Simulation summary

compound; space group; method; result
CuNa₂P; Cmcm, orthorhombic; DD-r2SCANH with spin-orbit coupling; calculated band gap 1.4 eV
Sc3Hf2N5; R-3m; r2SCAN; ΔH_f -2.1 eV per atom
Pt7Si2Bi; I4/mmm; r2SCAN; "shear modulus of elasticity 52 GPa; E 145 GPa"
GaCo₃Ge₂; P6/mmm, hexagonal; r2SCAN; mean formation energy of a set of vacancies 1.72 eV
SnSc₂₃Se₂₄S₂₄; P1, triclinic; r2SCAN; "ΔE vs. competing phases 82 meV/atom; energy of cohesion 4.79 eV per atom"
SnS; P213; r2SCAN; magnetic moment 0.0 μB/atom
Ga₄Ni₂₄FeSi₃(111) surface; Pm3̄m, cubic; r2SCAN; surface formation energy 2.0 J/m²
InBrCl₂; C2/m, monoclinic; r2SCAN+rVV10; "density 3.96 g/cm^3; ΔE vs. competing phases 0 meV/atom; energy of cohesion 2.97 eV per atom"